Calculated properties

crystal; symmetry; case; theory; remark; result; observed
CdSiAs2; R3m; -; GGA-PBEsol; -; "lattice constant a 4.096 Å; lattice constant c 20.30 Å"; -
SbGa2P2As(100); Imm2; 3.9 Å film; PET-OMAD-S (machine-learned potential); -; surface energy 0.55 J/m2; -
Al3Ga3PN5; P1; S(N) center (site 4 of 5), 6.67% S; r²SCAN; -; "calculated widest gap near the Fermi level 2.009 eV; calculated gap between filled and empty levels 0.000 eV"; -
Ti2HfCN2(010); Imm2; 4.3 Å film; GGA-PBEsol; -; "mean distance to the nearest neighbour 2.080 Å; distance between the film's outermost nuclei 2.333 Å; shortest distance between two atoms 2.049 Å"; -
pseudocubic cadmium indium selenide; -; P(Se) center, 1 in 16; r²SCAN; -; "lattice constant a 5.824 Å; lattice constant c 6.061 Å; mean distance from the doped site to its 3 nearest neighbours 2.536 Å; change in volume per atom 0.103 %"; -
rutile hafnium dioxide(001); -; 8.0 Å film; HSE06@PBE; -; ionization potential 6.45 eV; -
TiIrO4; -; film with its surfaces parallel to the (100) planes, about 10 Å thick ({110} on the underlying tetragonal axes); GGA-PBEsol; -; work function 5.93 eV; -
Hf2Zr3TaN6; P3m1; Nb(Hf) center (site 2 of 2), 16.7% Nb; GGA-PBE; -; density of states within about 0.4 eV of the Fermi level 0.322 states/eV per atom; -
SiS2; Pa-3; (001) surface, 8.5 Å film; revPBE; doubtful: the cells may differ in a second way, such as a distortion that only some of them made, so their differences needn't come from the stated change; electron affinity 3.47 eV; -
SiGe5N8; I-4; -; MACE-MPA-0 (machine-learned potential); -; bulk modulus 187 GPa; -
2H-tin(IV) sulfide; P-3m1; 2D form, 1 layer; r²SCAN; -; ionization potential 7.09 eV; SnS2 (P-3m1): ionisation energy 6.44 eV (single crystal, 300 K, slight surface contamination, possible band bending, XPS)
Ge2Si3; Cm; neutral Si(Ge) center (next to 4 Ge), 30-atom cell; GGA-PBE; doubtful: the k-points may have missed a band edge, or a crossing of bands; "calculated widest gap near the Fermi level 0.586 eV; calculated gap between filled and empty levels 0.586 eV"; -
MnP-type PdGe; Pnma; (100) surface, 11.4 Å film; PET-OMat-S (machine-learned potential); -; surface energy 1.19 J/m2; -
K2NaAlF6; Fm-3m; neutral Al vacancy, 40-atom cell; r²SCAN; -; "calculated widest gap near the Fermi level 5.943 eV; calculated gap between filled and empty levels 1.999 eV"; -
Y2AlSnGe2(100); C2/m; 5.2 Å film; GGA-PBE; -; "mean distance to the nearest neighbour 2.945 Å; distance between the film's outermost nuclei 3.108 Å; shortest distance between two atoms 2.921 Å"; -
Al3InO6; R3; -; GGA-PBE; -; "transverse speed of sound in a polycrystal 4.679 km/s; elastic Debye temperature 725.9 K"; -